## Ag₃Cu₂PuO₆ (C2/m)
r²SCAN+U results
volume: 13.7 Å³/atom

## BaReH₉ (Cmcm)
DFT-r2SCAN results
volume: 10.3 Å³/atom

## NaInF₄ (P3₁)
DFT-r2SCAN results
volume: 13.0 Å³/atom

## K₂(OH)Cl (P2₁/m)
DFT-r2SCAN results
volume: 21.0 Å³/atom